Crystal & Symmetry & Method & Modulus of rigidity [GPa] & Young's modulus [GPa] & Poisson coefficient & Density ρ [g/cm³] & Bulk modulus B [GPa] & Universal anisotropy index (5G_V/GR + KV/KR − 6) & lab value \\
\hline
marcasite-type RuSb2 & Pnnm & r²SCAN & 88.2 & 215 & 0.22 & 8.87 & 124 & 0.56 & density 9.063 g/cm³ (loellingite, 298 K) \\
Sc3ZrSb4 & Cmmm & r2SCAN+rVV10 & 45.4 & 114 & 0.26 & 5.94 & 79.3 & 1.3 & - \\
ScCo3Al2 & P-3m1 & r²SCAN & 95.5 & 231 & 0.21 & 6.07 & 134 & 0.26 & - \\
orthorhombic Cu3AsSe4 & Pmn2_1 & r²SCAN & 28.0 & 73.8 & 0.32 & 5.66 & 67.9 & 0.30 & Cu3AsSe4 (I-42m): shear modulus 25.2 GPa (298 K, ultrasound), Young's modulus 70 GPa (298 K), density 5.61 g/cm³ \\
orthorhombic CsZn2HP2O8 & Cmce & r²SCAN & 19.3 & 50.4 & 0.30 & 3.69 & 41.9 & 0.42 & - \\
hexagonal Ti6InSb2 & P-62m & r²SCAN & 44.0 & 117 & 0.33 & 6.28 & 115 & 0.29 & - \\
Sc8C3OS3 & R-3m & r²SCAN & 92.9 & 224 & 0.20 & 3.62 & 125 & 0.14 & - \\
tetragonal Mg3Pd12Bi & P4/mmm & r²SCAN & 42.5 & 116 & 0.37 & 10.3 & 144 & 1.4 & - \\
cubic K4CaPu3O12 & Im-3m & r²SCAN & 55.2 & 140 & 0.27 & 6.05 & 102 & 0.65 & - \\
orthorhombic MgInCrS4 & Imma & r²SCAN & 32.3 & 85.1 & 0.32 & 3.67 & 78.4 & 0.83 & - \\
trigonal Co2Al2Si & P-3m1 & r²SCAN & 105 & 263 & 0.25 & 5.24 & 175 & 0.17 & - \\
tetragonal TaGeSb & P4/nmm & r²SCAN & 89.9 & 221 & 0.23 & 10.9 & 137 & 0.17 & - \\
monoclinic C2H6O6Zn & P2_1/c & r2SCAN+rVV10 & 13.3 & 34.9 & 0.32 & 2.32 & 30.7 & 0.67 & - \\
triclinic CaAl2Si6O16 & P1 & r²SCAN & 28.6 & 60.7 & 0.06 & 2.45 & 18.5 & 1.7 & - \\
rhombohedral Zn3GaRhO6 & R3m & r²SCAN & 56.0 & 152 & 0.36 & 6.27 & 184 & 0.31 & - \\
NiInNbS3 & Cmcm & r²SCAN & 28.7 & 71.6 & 0.25 & 5.39 & 40.5 & 3.5 & - \\